Q: What does ωB97X-D3(BJ) give for the reactant complex of the gas-phase ligand exchange Sn(N(CH3)2)4 + Zn(C2H5)2 → Sn(N(CH3)2)3(C2H5) + Zn(N(CH3)2)(C2H5) (S = 0)?
A: The Zn-N distance (bond that the reaction forms) is 2.35 Å and the Zn-N Mayer bond order (bond that the reaction forms) is 0.16.